DFT results

Sc-Zr-Co compound Sc2ZrCo in Pnma | r2SCAN+DMFT at 600 K with a fixed double counting, paramagnetic | DMFT spectral gap in the paramagnetic state 0.0 eV | DMFT mass renormalization 1.04 | Sommerfeld coefficient γ per formula unit from DMFT 9.6 mJ/(mol K²) | largest DMFT instantaneous local moment m_inst along the spin quantisation axis 1.37 Bohr magnetons | largest long-time local moment (z component, paramagnetic DMFT) 0.07 Bohr magnetons
K3SiTe3 in C2/m | diffusion Monte Carlo on cohesion (with LDA's fixed nodes) | DMC cohesive energy 3.07 eV atom⁻¹
scandium copper silicide Sc2CuSi3 in Fmmm | r2SCAN meta-GGA | E_f -0.65 eV atom⁻¹
magnesium zinc phosphide Mg2ZnP2 in P3m1 | r2SCAN meta-GGA | mass density 3.19 g/cm³ | energy relative to the most stable decomposition products 15 meV/atom | cohesive energy 2.97 eV atom⁻¹
Sc4MgNi in F-43m | r2SCAN meta-GGA | mass density 3.37 g/cm³ | energy relative to the most stable decomposition products 17 meV/atom | cohesive energy 3.91 eV atom⁻¹ | total density of states (TDOS) at EF 0.98 per eV per atom
gallium titanium nitride GaTiN2 in P4/mmm | r2SCAN meta-GGA | mass density 6.27 g/cm³ | energy relative to the most stable decomposition products 397 meV/atom | cohesive energy 5.18 eV atom⁻¹ | total density of states (TDOS) at EF 0.33 per eV per atom
SrGeN in P4/nmm | r2SCAN meta-GGA | V/N 18.6 Å^3/atom
yttrium cobalt germanide Y12Co6Ge in Im-3 | r2SCAN meta-GGA | E_f -0.16 eV atom⁻¹
Zr-Ni-Ga compound ZrNiGa in P-62c, temperature: 300 | r2SCAN meta-GGA (remark: without scattering by electrons; metallic, and in good metals electrons carry most of the heat; the lattice part leaves out scattering by electrons, so may be too high) | max. principal κL (300 K, BTE, r2SCAN) 5.56 W/mK | isotope-pure κph at T = 300 K, averaged over directions (BTE, r2SCAN) 5.32 W/mK | κ_lat along the a axis at 300 K from the phonon Boltzmann equation in r2SCAN 4.96 W/mK | r2SCAN lattice thermal conductivity κL in the b direction at 300 K from the phonon Boltzmann equation 4.96 W/mK | lattice thermal conductivity along the c axis at 300 K (BTE, r2SCAN) 5.56 W/mK
kagome Fe3Sn2 | r2SCAN meta-GGA | mass density 8.19 g/cm³ | energy relative to the most stable decomposition products 70 meV/atom | cohesive energy 4.03 eV atom⁻¹ | total density of states (TDOS) at EF 0.53 per eV per atom
chromium iron arsenide CrFe3As4 in Pm | r2SCAN meta-GGA | computed electronic band gap 0.00 eV
Co2P3O10 in P-1 | r2SCAN+U+rVV10 | V/N 12.3 Å^3/atom
Na6Cu9(PO4)8 in P-1 | r2SCAN+U | E_f -2.00 eV atom⁻¹
Ti-Fe-Al compound Ti2Fe4Al3 in R-3m, no spin | r2SCAN meta-GGA | E_f -0.07 eV atom⁻¹
calcium molybdenum oxide Ca6MoO8 in Fm-3m | r2SCAN+rVV10 | E_f -3.04 eV atom⁻¹
sodium indium chloride Na5InCl8 in Cmmm | HSE06 hybrid DFT | computed electronic band gap 5.19 eV